- SnSi2Ge3 (P1), aluminum substituting for tin (site 2 of 2), 1 out of 4: PBEsol substitution energy -0.02 eV
- NiAs-type PtSn (P63/mmc), nickel substituting for platinum, 1 out of 16: PBEsol substitution energy 0.59 eV
- Ta5Ge3 (Fmmm), In substituting for Ge (9-fold site), 1 in 12: PBEsol (remark: doubtful: it includes the strain energy of another functional's geometry) substitution energy 2.25 eV
- Ta3S2 (Aem2), tungsten substituting for tantalum (site 4 of 4), 1 out of 24: LDA (remark: doubtful: it includes the strain energy of another functional's geometry) substitution energy 1.11 eV
- Ge4SSeTe2 (Pm), Bi substituting for Se, 1 in 4: optB88-vdW (remark: doubtful: it includes the strain energy of another functional's geometry) substitution energy 1.37 eV
- Cd4S3Te (R-3m), Ga substituting for Cd (next to 6 S), 1 in 16: r2SCAN substitution energy 0.66 eV
- ordered Hf0.5Ti0.5N (P4/mmm), scandium substituting for titanium, 1 out of 8: PBEsol substitution energy -0.82 eV
- ordered In0.6Ga0.2Al0.2Sb (R3m), lead substituting for indium (site 2 of 3), 1 out of 12: r2SCAN substitution energy 1.07 eV
- TaVC2 (R-3m), zirconium substituting for tantalum, 1 out of 7: SevenNet-l3i5 (machine-learned potential) substitution energy -0.30 eV
- BiTaSe4 (P-6m2), Pb substituting for Bi, under -1.5% of biaxial strain in the (0001) plane, 1 in 4: PET-OMat-S (machine-learned potential) (remark: doubtful: it includes the strain energy of another functional's geometry) substitution energy 0.06 eV
- beta-BiI, selenium substituting for iodine (site 1 of 2), 1 out of 12: PET-OMAD-S+D3(BJ) (machine-learned potential) substitution energy 0.74 eV
- beta-BaZrP2O8, silicon substituting for phosphorus, 1 out of 6: PBEsol substitution energy 1.54 eV